In-Ga-Zn oxide (amorphous, 1:3:6 metal atomic ratio), In atom (neighbours O at 2.14, 2.17, 2.17, 2.17, 2.23 and 2.27 Å; nearest metal Zn at 3.01 Å; 7.01 Å from the defect) at an O vacancy (charge +1; the missing O was bonded to 1 In, 1 Ga and 1 Zn; nearest metals In at 2.1 Å, Ga at 2.2 Å, Zn at 2.4 Å, Zn at 3.2 Å and Ga at 3.2 Å) / HSE06 on r2SCAN geometries (remark: a learned potential made the glass; it may ionize in a larger cell; this form is never the stable one in HSE06) / site-projected s spin magnetisation (PAW sphere) 0.002 electrons / atomic p spin population (PAW sphere) 0.000 electrons / d-orbital spin population in the atom's PAW sphere 0.000 electrons
solid Ga(dmae)2Cl, molecular crystal, space group Pna21, 4 formula units per primitive cell, an ordered model of a disordered crystal / PBE0-D4//rev-vdW-DF2 (remark: the same calculation in rev-vdW-DF2 missed its lab check on differences between like compounds) / energy of sublimation in the static-lattice approximation 98.6 kJ/mol / molar enthalpy of sublimation at T = 298 K 93.1 kJ/mol / D4 dispersion contribution to the static sublimation energy 92.6 kJ/mol
amorphous Ga-Zn oxide (Ga:Zn = 1:2), Zn atom (bonded to 4 O; 3.04 Å from the defect) at an O vacancy holding one H (charge +1; as H on metal; the missing O was bonded to 1 Ga and 3 Zn; nearest metals Ga at 1.8 Å, Zn at 1.9 Å, Zn at 2.4 Å, Zn at 3.0 Å and Zn at 3.2 Å) / DFT-r2SCAN (remark: such values missed their lab check; a learned potential made the glass) / electric quadrupole interaction constant C_Q(⁶⁷Zn) -26.7 MHz / quadrupole asymmetry parameter η 0.67
crystalline InGaZnO₄ (R3m) at a substitutional Sn doping level of 3.1×10²¹/cm³ (In-site fraction 25%), crystal with Ga and Zn in separate layers, periodic array of neutral dopants, at the undoped r2SCAN lattice, no spin-orbit coupling / LAK on r2SCAN geometries (remark: not checked against measurements) / doped-to-undoped band velocity ratio at the Fermi surface, corrected for supercell band folding 1 / Bloch character of the unfolded band at the Fermi energy 95 % / contribution of tin orbitals to the band on the Fermi surface (FS) 9.6 % / projected weight of the undoped band on the atom to be replaced, at the Fermi surface 5.9 %
one Bi atom on free-standing monolayer 1H-MoS2 with a 21.8° tilt boundary of pentagons and heptagons, with Mo-Mo bonds, at the transition state for passing through / r2SCAN+rVV10 / ΔE_def(sheet) 3.47 eV
the reaction cyclo[C(CH3)(Si)CHCHCHCH]* → (MeCp)* + Si* on Si-terminated PtSi(011) (axes b < a < c) / RPBE//rev-vdW-DF2 (remark: not checked against measurements) / ΔE of reaction with adsorbates at infinite separation 0.01 eV
Si₀.₅Ge₀.₅(100)-(2×1) slab with every dimer atom bonded to a single H, etch step (*Si)SiF3 + HF(g) + H2O(g) → *SiH + H2O(g) + SiF4(g) (HF breaking the last Si-Si back bond, with H2O as the proton's relay; once the site has reacted with 2 HF), at a site where one Si atom starts bonded to F at 1.58, F at 1.59, F at 1.59, Si at 2.33 Å, 1.22 nm² cell / r2SCAN+rVV10 (remark: one random arrangement of the alloy) / silicon-fluorine distance in the transition-state geometry, for the bond that forms 1.62 angstrom / oxygen-hydrogen distance in the transition-state geometry, for the bond that forms 1.00 angstrom / silicon-hydrogen distance in the transition-state geometry, for the bond that forms 3.53 angstrom / interatomic F-H distance in the activated complex (bond cleaved by the reaction) 1.59 angstrom / interatomic O-H distance in the activated complex (bond cleaved by the reaction) 1.04 angstrom / Si···Si separation in the transition state, a bond that is broken 2.93 angstrom
elementary step cyclo[C(CH₂CH₃)(SiH₂)CHCHCHCH]* → C5H4Et* + SiH₂* on IrSi(011) (Si termination, cell axes b < a < c) / rev-vdW-DF2 / transition-state C–Si bond length for the bond being broken 2.62 angstrom / ν‡ (magnitude of the imaginary frequency, fixed slab) 306 cm⁻¹ / Bader charge on the adsorbate in the transition state (net) -0.24 e / ΔE_ZPE‡ for the forward reaction -0.03 eV
OH⁻-induced Ge–Ge cleavage of Ge(GeH₃)(OH)₂-GeH₃ in water (cluster model for Ge), 3 further explicit waters, etchant at 1 mol/L, associative path / ωB97M-V/SMD//B3LYP-D4 (remark: this method missed its lab check; the change with temperature is unreliable; ωB97M-V's barriers for Ge and SiGe are far above those from measured etch rates) / largest free energy barrier at 80 °C measured from the reactants or any preceding minimum 86.0 kJ/mol / log10 of the Eyring rate constant per bond (s⁻¹) at 80 °C and 1 M etchant 0.1
amorphous-phase Al₂SiO₅, one triplet O2 molecule, at one cell's bottleneck, in a ring of 3 Al, 3 Si and 6 O atoms, centred 1.58 Å from the nearest atom of the undisturbed glass, closest contact O to O 2.38 Å, at the transition state / r2SCAN+rVV10 (remark: a learned potential made the glass; bonds of the glass change; the search can miss sites where the gas takes an electron or reacts) / sum of the net Bader charges of the molecule's atoms -0.12 e / molecular spin population as a fraction of that of the isolated molecule 0.95 / intramolecular bond distance 1.234 angstrom / greatest distance moved by any atom of the glass 0.76 angstrom / strain energy of the glass network 0.69 eV / strain energy still stored in the matrix after removal of the gas species 0.17 eV
electron-induced heterolytic cleavage NiF₂ → NiF⁺ + F⁻ in the gas phase / r2SCAN-D4//ωB97X-D3(BJ) (remark: not checked against measurements) / thermochemical threshold Eth(0 K) 11.23 eV
thermal atomic layer deposition of Rh on Rh(111) using [RhCl(PF₃)₂]2 and H₂, doses: 10 Pa for 2 s then 100 Pa for 10 s, with 5 s purges / a mean-field microkinetic model on RPBE//rev-vdW-DF2 (worse than guessing on published processes) (remark: this model missed its lab check) / lower limit of the ALD temperature window (scanned from 50 to 400 °C) 50 °C / maximum deposition temperature within the ALD window, scanned from 50 to 400 °C 325 °C
MoP (space group P-6m2), Mo migration by the vacancy mechanism, self-diffusion / DFT-r2SCAN (remark: a structure wasn't relaxed in its final electronic state) / relaxation volume in the lowest-energy state -2.9 Å³ / relaxation volume ΔV_rel at the transition state 4.0 Å³
rupture of the silicon–oxygen bond of the low-k organosilicate model compound Si(CH₃)(OH)₂-OH by the combined action of HF and H₃O⁺ in an aqueous medium, 3 further explicit waters, etchant at 1 mol/L, its parts already together, associative path / ωB97M-V/C-PCM//B3LYP-D4 (remark: this method missed its lab check; the change with temperature is unreliable) / log10 of the Eyring rate constant per bond (s⁻¹) at 80 °C and 1 M preassociated etchant 1.1
amorphous SiOCN with 11% H (modelled as Si40O40N18C10H14), one H2O molecule, at one cell's bottleneck, in a ring of 10 Si, 3 C, 2 N and 5 O atoms, centred 2.29 Å from the nearest atom of the undisturbed glass, closest contact H to O 1.59 Å / transition-state theory on r2SCAN+rVV10 (remark: not checked against measurements; the glass is a bond-switching model; for the intact gas, which may also react with the glass; uncertain by an order of magnitude or more; a real film may be far more permeable) / log10 of that cell's dilute-gas permeability in mol/(m s Pa) at 200 °C -17.4 / log10 of that cell's dilute-gas permeability in mol/(m s Pa) at 400 °C -16.8
α-PbO2-type TiO2 with 1 Al for Ti and 1 Cl for O in 8 formula units, lowest arrangement found, stress-free / DFT-PBEsol (remark: the same calculation in r2SCAN+rVV10 missed its lab check; these methods wrongly put other TiO2 phases below rutile; the α-PbO2-type cell's phonons weren't tested) / E − E_rutile -1.8 meV per formula unit
a-InGaZnO₄ (cooling rate 270 K/ps), O atom (bonded to 2 In, 1 Ga and 1 Zn; 3.31 Å from the defect) at an O vacancy (charge 0; the missing O was bonded to 1 In and 2 Ga; nearest metals Ga at 1.7 Å, In at 2.0 Å, Ga at 2.1 Å, Ga at 3.0 Å and Zn at 3.3 Å) / LAK on r2SCAN geometries (remark: such values missed their lab check; a learned potential made the glass) / ¹⁷O QCC (C_Q) -2.39 MHz
layer of CN adsorbed on the molybdenum/silicon-terminated (110) face of tetragonal-phase MoSi₂, 1.25 nm² cell / rev-vdW-DF2 / φ (coverage 0.8 nm⁻²) 4.64 eV / average Bader charge per adsorbate at a coverage of 0.8 nm⁻² -1.48 e / φ (coverage 2.4 nm⁻²) 6.61 eV / average Bader charge per adsorbate at a coverage of 2.4 nm⁻² -0.76 e / φ (coverage 5.6 nm⁻²) 7.74 eV / average Bader charge per adsorbate at a coverage of 5.6 nm⁻² -0.78 e
gas-phase oxidative addition WCp2 + SiH2Cl2 → WH(SiHCl2)Cp2 / r2SCAN-D4//ωB97X-D3(BJ) (remark: the same calculation in ωB97M-V missed its lab check on activation energies; part of the path wasn't followed, so the barrier may be higher; strong spin-orbit coupling is left out) / enthalpy barrier at 298 K with respect to the free reactants on the triplet potential energy surface -11.9 kJ/mol
TiN(111), with a full layer of O in the places of the next N, and H on one O in three, reaction OH* + AcOH → OAc* + H2O (AcOH = acetic acid), 0.93 nm² cell / rev-vdW-DF2//r2SCAN+rVV10 (remark: r2SCAN+rVV10 missed its lab check on barriers; a lower path may exist; the saddle may be that of another motion) / barrier height measured from the adsorbed state 2.56 eV / apparent activation energy relative to the separated reactants 1.68 eV
clean W(110), reaction Mo(C6H6)2 → C12H11Mo* + H* (by C-H scission) at a full inhibitor layer of acetic acid (bound by AcOH → C2H3O2* + ½ H2; 7.4 per nm²), less one molecule per cell,, 1.48 nm² cell / rev-vdW-DF2//r2SCAN+rVV10 (remark: not checked against measurements; a product has no bond to the surface, and might desorb; a structure isn't fully relaxed) / adsorbed-product state energy with respect to the isolated reactants 1.22 eV
gaseous C2F3Br⁺, doublet, cation of: bromotrifluoroethylene / ωB97X-D3(BJ) / minimum stockholder (Hirshfeld) spin population at an individual C atom 0.27 / highest carbon atomic spin population (Hirshfeld) 0.28 / Hirshfeld spin population ρ_spin(Br) 0.21
one Fe atom on free-standing pristine monolayer 1T-PtS2 / rev-vdW-DF2 on r2SCAN+rVV10 geometries (remark: not checked against measurements; a trap on the path costs more to leave; assumes that the spin changes freely) / penetration barrier through the sheet from the landing site 0.90 eV
Si nitride Si-N bond cleavage by HF + H₃O⁺ (Si(NHSiH₃)(NH₂)₂-NHSiH₃ cluster, water as solvent), 3 further explicit waters, etchant at 1 mol/L, its parts already together, associative path / ωB97M-V/SMD//B3LYP-D4 (remark: this method missed its lab check) / electronic energy of the adduct (third intermediate) referenced to the infinitely separated reactants -147.1 kJ/mol / electronic energy of the fourth transition state relative to the separated reactants (2 H transfers) -146.3 kJ/mol / electronic energy of INT4 (adduct) relative to the separated reactants -224.4 kJ/mol / ΔE_elec of TS5 (Si-N bond rupture) relative to infinitely separated reactants -178.2 kJ/mol / electronic energy of the product complex relative to the isolated reactants -213.3 kJ/mol